{"formula": "monoclinic Nb3Mo2C", "sg": "P2_1/m", "xc": "r²SCAN", "net magnetic moment μ [μB per atom]": 0.00}
{"formula": "orthorhombic Mn6RhAl(104) slab", "sg": "Amm2", "xc": "r²SCAN", "surface energy [J m-2]": 1.82}
{"formula": "orthorhombic Ti4Si", "sg": "Pbcm", "xc": "r²SCAN", "volumetric mass density [g/cc]": 4.39, "decomposition energy ΔEd (compound minus competing phases) [meV per atom]": 130, "cohesive energy [eV/atom]": 4.98, "DOS at EF [per eV per atom]": 0.66}
{"formula": "triclinic Na2Hg2O2(O2)", "sg": "P-1", "xc": "r²SCAN", "bulk modulus K [GPa]": 48}
{"formula": "monoclinic La2Mn2Ge2N(001) slab", "sg": "C2/m", "xc": "r²SCAN", "surface energy [J m-2]": 0.89}
{"formula": "orthorhombic Ni4Pd(110) slab", "sg": "Immm", "xc": "r²SCAN+rVV10", "work function [eV]": 4.89}
{"formula": "monoclinic SrSiF6·2H2O", "sg": "C2/m", "xc": "G0W0@r²SCAN, before the exciton", "computed G0W0 band gap without excitonic effects [eV]": 10.70}
{"formula": "AgFeS2", "sg": "Pna21", "xc": "r²SCAN", "bulk modulus K [GPa]": 66}